Calculations on an ordered monolayer of the carboxylic acid C9H18O2 (R-COOH → RCOO* + H*, R = octyl, H* on a surface anion) on bare rutile TiO2(110) (2.61 molecules per nm², 1 per cell) with rev-vdW-DF2 (remark: this kind of calculation missed its lab check; sensitive to the slab's thickness; such tilts were far too large) yield a tail tilt angle θ from the surface normal of 62 degrees. Calculations on an ordered monolayer of the phosphonic acid C11H23O3P (R-PO(OH)2 → RPO3H* + ½ H2, R = undec-10-enyl) on clean Cu(100) single-crystal surface (coverage 3.94 molecules nm⁻², 1 per surface cell) with rev-vdW-DF2 (remark: this kind of calculation missed its lab check; such tilts were far too large) yield a tail tilt angle θ from the surface normal of 46 degrees.